Calculated properties

ZnCd2WN4 (#7) / WC / hole eff. mass (directional harmonic avg.): 1.287 m_e
YScTa2O8 (#3), +1% isotropic strain within the (001) plane / DFT-LDA / hole eff. mass (directional harmonic avg.): 2.323 m_e / total energy per atom referenced to zero strain: 1.641 meV/atom / mean biaxial stress (tension positive): 2.217 GPa
CaZn3S4 (P3m1) / GLLB-SC / hole eff. mass (directional harmonic avg.): 0.721 m_e
fluorite MgF2 (#225) / revPBE / hole eff. mass (directional harmonic avg.): 2.158 m_e
Cs2SnBrI5 (#107) / GGA-PBE (remark: doubtful) / hole eff. mass (directional harmonic avg.): 0.974 m_e
WMoS3Se (P3m1), +1.5% uniaxial strain along [1-100] / GFN1-xTB (tight binding) / hole eff. mass (directional harmonic avg.): 0.767 m_e / total energy per atom referenced to zero strain: 1.958 meV/atom / uniaxial stress (+ tensile, − compressive): 2.326 GPa
Zr3TiSe8 (#25) / PBE+U+D3(BJ) (remark: doubtful: it relaxed to a cell whose proportions differ from the given one's by over 8%) / hole eff. mass (directional harmonic avg.): 0.302 m_e
Zr2SiGeO8 (#47), -1% isotropic strain within the (010) plane / GGA-PBEsol / hole eff. mass (directional harmonic avg.): 2.342 m_e / total energy per atom referenced to zero strain: 4.139 meV/atom / mean biaxial stress (tension positive): -6.079 GPa
Hf3SnO8 (#115) / GGA-PBE (remark: doubtful) / hole eff. mass (directional harmonic avg.): 1.431 m_e
InGaAl2O6 (R3) / DFT-LDA (remark: doubtful) / hole eff. mass (directional harmonic avg.): 1.572 m_e
MgZnSn2O6 (#146) / r²SCAN / hole eff. mass (directional harmonic avg.): 2.088 m_e / Voigt–Reuss–Hill shear modulus: 68.95 GPa / aggregate Young's modulus Y (VRH): 181.5 GPa / elastic stiffness coefficient c11: 308.7 GPa / elastic stiffness coefficient c12: 141.9 GPa
Cd5SnS5Se (#156), pressurized to 0.5 GPa / GGA-PBE (remark: doubtful) / hole eff. mass (directional harmonic avg.): 0.414 m_e
ScSr2BiO6 (#44) / optB86b-vdW (remark: doubtful) / hole eff. mass (directional harmonic avg.): 1.199 m_e
Sc3In2N5 (I4/mmm) / GGA-PBE / hole eff. mass (directional harmonic avg.): 0.545 m_e
Ge2Bi2S2Te3 (Cm) / DFT-LDA / hole eff. mass (directional harmonic avg.): 0.528 m_e
Hf3ZrO8 (#25), -2.4% isotropic strain within the (100) plane / GGA-PBE (remark: doubtful) / hole eff. mass (directional harmonic avg.): 1.671 m_e
Y3Ga4N7 (#12) / mBJ / hole eff. mass (directional harmonic avg.): 0.657 m_e
YTaO4 (P-4m2) / GGA-PBEsol (remark: doubtful) / hole eff. mass (directional harmonic avg.): 1.326 m_e
AlTaCl8 (#3) / PBE+D3(BJ) (remark: doubtful) / hole eff. mass (directional harmonic avg.): 4.871 m_e
InGaAl2Sb4 (#115) / AM05 / hole eff. mass (directional harmonic avg.): 0.086 m_e
HfZrO4 (#166) / GGA-PBEsol / hole eff. mass (directional harmonic avg.): 0.701 m_e
Cs2Ge2Cl3Br3 (#115) / GGA-PBE / hole eff. mass (directional harmonic avg.): 0.097 m_e
cubic K3ScF6 / GGA-PBEsol (remark: doubtful) / hole eff. mass (directional harmonic avg.): 5.333 m_e
CsPbI3 (#140), under uniaxial strain of +2.4% in the [100] direction / rSCAN / hole eff. mass (directional harmonic avg.): 0.206 m_e